Simulation summary

| Compound | Symmetry | Case | Functional | BEEF-vdW carbon adsorption energy E<sub>ads</sub> [eV] | BEEF-vdW oxygen adsorption energy E<sub>ads</sub> [eV] | Carbon adsorption energy minus oxygen adsorption energy with the BEEF-vdW functional [eV] |
|---|---|---|---|---|---|---|
| Mo<sub>2</sub>TiB<sub>2</sub>(201) | P4/mbm | slab: large | BEEF-vdW, on RPBE's structures | 1.57 | -1.77 | 3.34 |
| Cu3Au-type Pt<sub>3</sub>Hf(111) | - | slab: large | BEEF-vdW, on RPBE's structures | 2.36 | -0.05 | 2.42 |